{"compound": "Ni15Fe4Hf", "space_group": "No. 123", "method": "r²SCAN", "magnetization M [μ_B/atom]": 1.08}
{"compound": "Ca10Ge6F", "space_group": "I-42m", "method": "r²SCAN", "magnetization M [μ_B/atom]": 0.04}
{"compound": "Sn2TaTi5", "space_group": "No. 115", "method": "r²SCAN", "magnetization M [μ_B/atom]": 0.59}
{"compound": "CuPt2Ni2", "space_group": "No. 71", "method": "r²SCAN", "magnetization M [μ_B/atom]": 0.43}
{"compound": "InNi4Mg3", "space_group": "No. 123", "method": "r²SCAN", "magnetization M [μ_B/atom]": 0.14}
{"compound": "Sr12MgAg6", "space_group": "Im-3", "method": "r²SCAN", "magnetization M [μ_B/atom]": 0.01}
{"compound": "IrRhNi", "space_group": "No. 12", "method": "r²SCAN", "magnetization M [μ_B/atom]": 0.34}
{"compound": "Pt6Mn2B", "space_group": "No. 225", "method": "r²SCAN", "magnetization M [μ_B/atom]": 1.08}
{"compound": "Gd3Ni13B2", "space_group": "P6/mmm", "method": "r²SCAN", "magnetization M [μ_B/atom]": 1.06}
{"compound": "MgTiNiIr", "space_group": "F-43m", "method": "r²SCAN", "magnetization M [μ_B/atom]": 0.13}
{"compound": "Hf2VZn", "space_group": "P4/mmm", "method": "r²SCAN", "magnetization M [μ_B/atom]": 0.00}
{"compound": "RhZrSc3", "space_group": "No. 12", "method": "r²SCAN", "magnetization M [μ_B/atom]": 0.08}